Task: estimate the ωB97M-V//r²SCAN+rVV10 result for the etch step HF(g) → F (on 1 Ti) + H (on 1 O), with the surface's Ti-F formed (HF splitting its H-F bond, starting over Ti and O) on fluorinated anatase TiO2(001) with 4.7 terminal F per nm² (simulation cell with a 1.28 nm² cross-section parallel to the surface) (remark: not checked against measurements; other bonds change too).
Answer: energy of the same dissociation (from the separated reactants to its lowest product found, which may be bonded otherwise than in the equation) -1.00 eV

Task: estimate the rev-vdW-DF2//r²SCAN+rVV10 result for the etch step HF(g) → F (on 1 La) + H (on 1 O) (HF splitting its H-F bond, starting over La and O) on hexagonal La2O3(0001) surface, bare (computational cell spanning 1.20 nm² in the surface plane) (remark: not checked against measurements; other bonds change too).
Answer: energy of the same dissociation (from the separated reactants to its lowest product found, which may be bonded otherwise than in the equation) -1.42 eV